First-principles data

Y$_{8}$Si$_{3}$PS$_{4}$ (R$\bar{3}$m, rhombohedral) was studied in r2SCAN meta-GGA, where its volume per atom equals 23.1 Å^3/atom.
Within r2SCAN meta-GGA, Y$_{2}$RuGa$_{6}$ (P$\bar{3}$m1, trigonal) is found to have a volume per atom of 18.2 Å^3/atom.
RbFe$_{2}$Cl$_{8}$ (C2/m, monoclinic) was studied in r2SCAN+U+rVV10, where its volume per atom equals 28.9 Å^3/atom.
Within r2SCAN meta-GGA, BaZn11Al (C2/m) is found to have a volume per atom of 16.7 Å^3/atom.
YAu$_{8}$Al$_{4}$ (I4/mmm, tetragonal) was studied in r2SCAN meta-GGA, where its volume per atom equals 17.6 Å^3/atom.
Within r2SCAN meta-GGA, Ba$_{2}$AuGa$_{5}$ (Cmcm, orthorhombic) is found to have a volume per atom of 25.4 Å^3/atom.
Within r2SCAN+U, LiTi$_{8}$O$_{16}$ (P1, triclinic) is found to have a volume per atom of 10.5 Å^3/atom.
Within r2SCAN meta-GGA, Ag$_{2}$Sc$_{2}$GeO$_{6}$ (C2/m, monoclinic) is found to have a volume per atom of 14.0 Å^3/atom.